DFT results

Crystal, Symmetry, System, Method, Remark, Formation energy [eV]
Al3AsSb2, I-4m2, "neutral Sb-on-Al antisite (next to 2 As and 2 Sb), 54-atom cell, from the pure elements", HSE06 hybrid DFT, doubtful: it includes the strain energy of another functional's geometry, 2.11
ordered ZnSe0.5Te0.5, R3m, "Te_Zn^{×} (next to 1 Se and 3 Te), 28-atom simulation cell, with respect to the elemental phases", DFT (PBEsol), -, 2.90
FeAg2ZnO4, P2/m, "Fe_Ag^{×} (site 2 of 2), 32-atom simulation cell, with respect to the elemental phases", DFT (PBEsol), doubtful, 0.18
Mn3FePt2Ni6, Pmm2, "neutral Mn-on-Ni antisite (site 3 of 3), 24-atom cell, from the pure elements", PET-OMat-S (machine-learned potential), -, 0.52
HfZrS2Se2, P2/m, "V_Hf^{×} (next to 2 S and 4 Se), 24-atom simulation cell, with respect to the elemental phases", PET-OMAD-S+D3(BJ) (machine-learned potential), -, 7.36
Ga2BN3, Imm2, "Ga_B^{×}, 30-atom simulation cell, with respect to the elemental phases", DFT-LDA, doubtful: it includes the strain energy of another functional's geometry, 1.23
Sr5Ga9, C2/m, "V_Ga^{×} (3-fold site), 42-site supercell, μ_Sr at the Sr-rich limit", MACE-MPA-0 (machine-learned potential), -, 0.46
Ga3AlP2As2, Pm, "Al_Ga^{×} (site 2 of 3), 32-atom simulation cell, with respect to the elemental phases", r2SCAN+D4, -, -0.34
ZrPtSi2, P2_1/m, "V_Si^{×} (8-fold site), 32-atom simulation cell, with respect to the elemental phases", r2SCAN meta-GGA, -, 1.55
Cs4HBr3, Cmmm, "neutral Br vacancy (site 1 of 2), 32-atom cell, from the pure elements", r2SCAN meta-GGA, -, 4.40
Nb3W4, R-3m, "Nb_W^{×} (next to 4 Nb and 4 W), 28-site supercell, μ_W at the W-rich limit", DFT (PBEsol), -, 0.31
SrNi2Si2N, I4/mmm, "V_Ni^{×}, 30-atom simulation cell, with respect to the elemental phases", r2SCAN meta-GGA, -, 2.09
GeSi7C7Sn, Cm, "Sn_Si^{×} (site 2 of 7), 48-atom simulation cell, with respect to the elemental phases", r2SCAN meta-GGA, -, 2.73
CaMg6Y, P-6m2, "Y_Mg^{×} (site 1 of 2), 48-atom simulation cell, with respect to the elemental phases", r2SCAN meta-GGA, -, 0.34
CuHgSI, Pna21, "neutral S interstitial, 32-atom cell, from the pure elements", HSE06 hybrid DFT, doubtful: it includes the strain energy of another functional's geometry, 1.33
Ti2Al2Hf2C5, R-3m, "Hf_Al^{×}, 33-atom simulation cell, with respect to the elemental phases", r2SCAN meta-GGA, -, 0.58